DFT results

trigonal PbLi2F6 [P-31m]; PBEsol; electron effective mass m* 0.83 m0